We ran GGA-PBEsol on As on the O site (As_O) (next to 1 Fe) in K₂NaFeO₃ [Cmme] (1 in every 12 substituted) and found that its net spin moment of the cell is 1 μB and its largest spin moment on one atom is 3.399 μB.
When a neutral H interstitial in KNiIrCl6 [P312] (27-atom cell) is calculated with optB88-vdW, the net spin moment of the cell is 5 μB and the largest spin moment on one atom is 1.422 μB.